Simulation summary

When monoclinic U3Sb2As3 (space group P21/m, #11) is calculated with r²SCAN+rVV10, the formation enthalpy is -0.85 eV per atom.

When Fe4Ni2B3 (space group I4/mcm) is calculated with r2SCAN meta-GGA, the formation enthalpy is -0.22 eV per atom.

When tetragonal Sn2Cd2Ba (space group I4/mmm, #139) is calculated with r2SCAN meta-GGA, the formation enthalpy is -0.43 eV per atom.

When monoclinic In2NaF7 (space group C2, #5) is calculated with r2SCAN meta-GGA, the formation enthalpy is -2.84 eV per atom.

We ran r2SCAN meta-GGA on monoclinic BeLiB (space group P21/m, #11) and found that its formation enthalpy is -0.13 eV per atom.

When RbCu2AuTe2 (space group C2/m) is calculated with r²SCAN+rVV10, the formation enthalpy is -0.38 eV per atom.

We ran r2SCAN meta-GGA on cubic Ni3Sb2S2 (space group I213, #199) and found that its formation enthalpy is -0.33 eV per atom.

When hexagonal Ni6Ge2P (space group P-62m, #189) is calculated with r2SCAN meta-GGA, the formation enthalpy is -0.38 eV per atom.

We ran r2SCAN meta-GGA on K2AgInF6 (space group R-3) and found that its formation enthalpy is -2.60 eV per atom.

When monoclinic TaLuCa2O6 (space group P21/c, #14) is calculated with GGA-PBE, the formation enthalpy is -3.18 eV per atom.

When hexagonal HgNaSb (space group P63/mmc, #194) is calculated with GGA-PBE, the formation enthalpy is -0.23 eV per atom.

We ran r2SCAN meta-GGA on Na3LuSb2 (space group P-3m1) and found that its formation enthalpy is -0.68 eV per atom.

We ran r2SCAN meta-GGA on orthorhombic CrLuB4 (space group Cmmm, #65) and found that its formation enthalpy is -0.73 eV per atom.

When rhombohedral Ag3Te4Cl (space group R3m, #160) is calculated with r²SCAN+rVV10, the formation enthalpy is -0.13 eV per atom.

We ran r2SCAN meta-GGA on L21 AlHfPd2 and found that its formation enthalpy is -0.83 eV per atom.

We ran r2SCAN meta-GGA on orthorhombic GaGe2 (space group Imm2, #44) and found that its formation enthalpy is 0.10 eV per atom.

We ran r2SCAN meta-GGA on trigonal ReNaSiO6 (space group P312, #149) and found that its formation enthalpy is -2.09 eV per atom.

When orthorhombic potassium disulfate (K2S2O7) (space group Imm2, #44) is calculated with r2SCAN meta-GGA, the formation enthalpy is -1.75 eV per atom. Experiment gives K2S2O7 (C2/c) a formation enthalpy of -475.4 kcal/mol.

When rhombohedral TlRb3Br6 (space group R-3c, #167) is calculated with r²SCAN+rVV10, the formation enthalpy is -1.42 eV per atom.

We ran GGA-PBE on rock-salt LuBi (space group Fm-3m) and found that its formation enthalpy is -0.71 eV per atom.

We ran r2SCAN meta-GGA on Be2ZnP2 (space group P-3m1) and found that its formation enthalpy is -0.23 eV per atom.

When double perovskite Ca2FeWO6 (space group P21/c) is calculated with r2SCAN meta-GGA, the formation enthalpy is -2.66 eV per atom.

We ran r²SCAN+rVV10 on tetragonal HgCu2Cl4 (space group I-42m, #121) and found that its formation enthalpy is -0.67 eV per atom.

We ran r²SCAN+U on cubic tungsten trifluoride (WF3) (space group Fd-3m, #227) and found that its formation enthalpy is -2.46 eV per atom.